1. reaction Ti(CH3CH(CH3)O)(NH2)* → Ti(CH3CH(CH3)O)* + NH2* on N/Ti-terminated TiN(100): rev-vdW-DF2 Ti-N distance in the transition state (breaking bond) 3.22 Å, magnitude of the transition state's imaginary frequency (rigid slab) 78 cm-1, net Bader charge on the adsorbate in the transition state -0.30 e, zero-point correction to the forward barrier -0.01 eV